Simulation summary

According to r2SCAN meta-GGA, Hf$_{3}$Sr$_{24}$GeO$_{32}$ (#221) has a calculated density of 5.19 g/cm^3, a decomposition energy (negative if stable) of 53 meV atom⁻¹ and an atomization energy per atom of 5.68 eV per atom.
At the r2SCAN meta-GGA level, Sn$_{2}$Ti (#70) shows a calculated density of 7.04 g/cm^3, a decomposition energy (negative if stable) of 42 meV atom⁻¹, an atomization energy per atom of 3.95 eV per atom and a total density of states (TDOS) at E$_{F}$ of 0.67 per eV per atom.
At the r²SCAN+rVV10 level, Sc4In2N (I4/mmm) shows a calculated density of 4.92 g/cm^3, a decomposition energy (negative if stable) of 148 meV atom⁻¹, an atomization energy per atom of 4.80 eV per atom and a total density of states (TDOS) at E$_{F}$ of 0.55 per eV per atom.
At the r2SCAN meta-GGA level, Hf$_{7}$WP$_{16}$O$_{56}$ (#1) shows a calculated density of 4.02 g/cm^3, a decomposition energy (negative if stable) of 3 meV atom⁻¹ and an atomization energy per atom of 6.12 eV per atom.
According to r²SCAN+rVV10, CoAg$_{7}$Sb$_{8}$S$_{8}$ (#1) has a calculated density of 5.51 g/cm^3, a decomposition energy (negative if stable) of 105 meV atom⁻¹ and an atomization energy per atom of 3.19 eV per atom.
According to r2SCAN meta-GGA, NaCl-type YSb has a calculated density of 5.85 g/cm^3, a decomposition energy (negative if stable) of -307 meV atom⁻¹, an atomization energy per atom of 4.73 eV per atom and a total density of states (TDOS) at E$_{F}$ of 0.11 per eV per atom. When it is measured, the density is 5.97 g/cm³ (298 K) and the cohesive energy is 911 kJ/mol (heats of formation).
According to r²SCAN+rVV10, InSbSe (#12) has a calculated density of 5.61 g/cm^3, a decomposition energy (negative if stable) of 22 meV atom⁻¹ and an atomization energy per atom of 3.13 eV per atom.
At the r²SCAN+rVV10 level, Y4N2Te2S (C2/m) shows a calculated density of 5.17 g/cm^3, a decomposition energy (negative if stable) of 1 meV atom⁻¹ and an atomization energy per atom of 5.88 eV per atom.